{"formula": "aqueous [As(PO4)(OH)2]²⁻", "case": "trigonal pyramidal, singlet, ligand bound by 1 phosphoryl O; ligand, in any protonation state: phosphate", "xc": "ωB97M-V/SMD//B3LYP-D4 with no outer waters", "Wiberg bond order from As to the ligand's phosphoryl O": 0.76, "WBI of the As–O(hydroxide) bond": 0.81}